At the r²SCAN with half a core hole level, an O atom (neighbours Ga at 1.87 Å (which has 4 O), Ga at 1.98 Å (4 O), Zn at 2.05 Å (3 O), In at 2.18 Å (5 O); 2.54 Å from the defect) at an O vacancy (charge 0; the missing O was bonded to 2 In, 1 Ga and 1 Zn; nearest metals Zn at 1.7 Å, Ga at 1.7 Å, In at 2.4 Å, In at 2.4 Å and Ga at 3.3 Å) in amorphous In-Ga-Zn oxide (In:Ga:Zn = 4:1:1) (1 eV broadening, energy scale calibrated to ZnO's measured peak) (remark: not checked against measurements; a learned potential made the glass) shows a peak cross-section of the O K-edge absorption (1st of 2 peaks) of 1.09 Mb and a peak cross-section of the O K-edge absorption (2nd of 2 peaks) of 1.39 Mb.
According to r²SCAN with a full core hole, an O atom (neighbours Ga at 1.85 Å (which has 5 O), Ga at 1.89 Å (5 O), In at 2.28 Å (5 O)) in amorphous In-Ga-O with In:Ga = 1:2 (quenched structure 3, no defects, broadening of 1 eV, energy axis shifted so the ZnO peak matches experiment) (remark: not checked against measurements; a learned potential made the glass) has a peak cross-section of the O K-edge absorption (1st of 4 peaks) of 1.03 Mb, a peak cross-section of the O K-edge absorption (2nd of 4 peaks) of 1.41 Mb, a peak cross-section of the O K-edge absorption (3rd of 4 peaks) of 0.74 Mb and a peak cross-section of the O K-edge absorption (4th of 4 peaks) of 0.47 Mb.
At the r²SCAN with a full core hole level, the mean spectrum of 8 random O atoms in amorphous In-Ga-Zn oxide (In:Ga:Zn = 1:4:1) (defect-free, quenched sample 5, 1 eV broadening, energy scale calibrated to ZnO's measured peak) (remark: not checked against measurements; a learned potential made the glass) shows a peak cross-section of the O K-edge absorption (the only peak) of 1.00 Mb.
At the r²SCAN with half a core hole level, an O atom (neighbours Zn at 1.87 Å (which has 3 O), Zn at 1.90 Å (4 O), In at 2.07 Å (4 O)) in low-density non-crystalline InGaZnO4 (mass density 5.53 g/cm³) (quenched structure 8, no defects, broadening of 1 eV, energy axis shifted so the ZnO peak matches experiment) (remark: not checked against measurements; a learned potential made the glass) shows a peak cross-section of the O K-edge absorption (1st of 3 peaks) of 0.98 Mb, a peak cross-section of the O K-edge absorption (2nd of 3 peaks) of 0.61 Mb and a peak cross-section of the O K-edge absorption (3rd of 3 peaks) of 0.60 Mb.
At the r²SCAN with half a core hole level, an O atom (neighbours In at 2.12 Å (which has 5 O), In at 2.18 Å (5 O), In at 2.19 Å (5 O), In at 2.23 Å (6 O); 2.71 Å from the defect) at an O vacancy (charge +2; the missing O was bonded to 2 In, 1 Ga and 1 Zn; nearest metals In at 2.3 Å, In at 2.5 Å, Ga at 2.5 Å, Zn at 2.5 Å and In at 3.3 Å) in a-InGaZnO (In:Ga:Zn = 1:2:1) (spectrum broadened by 1 eV, photon energies calibrated using the experimental ZnO peak) (remark: not checked against measurements; a learned potential made the glass) shows a peak cross-section of the O K-edge absorption (1st of 2 peaks) of 1.10 Mb and a peak cross-section of the O K-edge absorption (2nd of 2 peaks) of 0.88 Mb.
According to r²SCAN with a full core hole, an O atom (of a hydroxyl; neighbours Ga at 1.92 Å (which has 4 O), Zn at 2.08 Å (4 O), Zn at 2.22 Å (5 O); H at 0.970 Å; 0.97 Å from the defect) at interstitial H (charge +1; as a hydroxyl; nearest metals Ga at 2.4 Å, Zn at 2.5 Å, Zn at 2.6 Å, Ga at 2.8 Å and Zn at 3.1 Å) in amorphous Ga-Zn-O with Ga:Zn = 1:2 (spectrum broadened by 1 eV, photon energies calibrated using the experimental ZnO peak) (remark: not checked against measurements; a learned potential made the glass) has a peak cross-section of the O K-edge absorption (the only peak) of 1.58 Mb.
At the r²SCAN with a full core hole level, an O atom (neighbours Ga at 1.84 Å (which has 4 O), In at 2.10 Å (5 O), In at 2.11 Å (5 O)) in amorphous In-Ga-O with In:Ga = 2:1 (quenched structure 8, no defects, broadening of 1 eV, energy axis shifted so the ZnO peak matches experiment) (remark: not checked against measurements; a learned potential made the glass) shows a peak cross-section of the O K-edge absorption (1st of 2 peaks) of 1.01 Mb and a peak cross-section of the O K-edge absorption (2nd of 2 peaks) of 0.93 Mb.
At the r²SCAN with half a core hole level, an O atom (neighbours Zn at 1.96 Å (which has 4 O), In at 2.09 Å (4 O), In at 2.14 Å (6 O), Zn at 2.22 Å (5 O)) in amorphous In-Zn-O with In:Zn = 1:1 (quenched structure 5, no defects, broadening of 1 eV, energy axis shifted so the ZnO peak matches experiment) (remark: not checked against measurements; a learned potential made the glass) shows a peak cross-section of the O K-edge absorption (1st of 5 peaks) of 0.98 Mb, a peak cross-section of the O K-edge absorption (2nd of 5 peaks) of 1.05 Mb, a peak cross-section of the O K-edge absorption (3rd of 5 peaks) of 1.09 Mb, a peak cross-section of the O K-edge absorption (4th of 5 peaks) of 0.90 Mb and a peak cross-section of the O K-edge absorption (5th of 5 peaks) of 0.41 Mb.
According to LAK with a full core hole on r²SCAN geometries, an O atom (neighbours Zn at 1.93 Å (which has 4 O), Zn at 1.94 Å (4 O), Zn at 1.99 Å (4 O), Zn at 2.00 Å (4 O)) in amorphous In-Zn oxide (In:Zn = 1:2) (defect-free, quenched sample 6, 1 eV broadening, energy scale calibrated to ZnO's measured peak) (remark: not checked against measurements; a learned potential made the glass) has a peak cross-section of the O K-edge absorption (1st of 2 peaks) of 0.96 Mb and a peak cross-section of the O K-edge absorption (2nd of 2 peaks) of 1.06 Mb.
At the r²SCAN with half a core hole level, an O atom (neighbours Ga at 2.07 Å (which has 5 O), In at 2.13 Å (6 O), In at 2.16 Å (6 O), In at 2.27 Å (6 O)) in a-InGaZnO (In:Ga:Zn = 3:2:1) (quenched structure 7, no defects, broadening of 1 eV, energy axis shifted so the ZnO peak matches experiment) (remark: not checked against measurements; a learned potential made the glass) shows a peak cross-section of the O K-edge absorption (1st of 2 peaks) of 0.92 Mb and a peak cross-section of the O K-edge absorption (2nd of 2 peaks) of 1.05 Mb.
According to LAK with a full core hole on r²SCAN geometries, an O atom (neighbours Ga at 1.88 Å (which has 4 O), Ga at 1.92 Å (4 O), Ga at 1.98 Å (4 O); 1.92 Å from the defect) at an O vacancy (charge +2; the missing O was bonded to 2 Ga and 2 Zn; nearest metals Ga at 1.8 Å, Ga at 2.4 Å, Zn at 2.5 Å, Zn at 2.8 Å and Zn at 2.8 Å) in amorphous Ga-Zn-O with Ga:Zn = 1:1 (spectrum broadened by 1 eV, photon energies calibrated using the experimental ZnO peak) (remark: not checked against measurements; a learned potential made the glass; includes a lasting rearrangement of the glass) has a peak cross-section of the O K-edge absorption (1st of 3 peaks) of 1.16 Mb, a peak cross-section of the O K-edge absorption (2nd of 3 peaks) of 1.08 Mb and a peak cross-section of the O K-edge absorption (3rd of 3 peaks) of 0.64 Mb.
At the r²SCAN with a full core hole level, an O atom (neighbours Ga at 1.81 Å (which has 4 O), Ga at 1.82 Å (4 O), In at 2.13 Å (6 O)) in amorphous In-Ga-O with In:Ga = 1:5 (quenched structure 4, no defects, broadening of 1 eV, energy axis shifted so the ZnO peak matches experiment) (remark: not checked against measurements; a learned potential made the glass) shows a peak cross-section of the O K-edge absorption (1st of 3 peaks) of 0.99 Mb, a peak cross-section of the O K-edge absorption (2nd of 3 peaks) of 1.01 Mb and a peak cross-section of the O K-edge absorption (3rd of 3 peaks) of 0.36 Mb.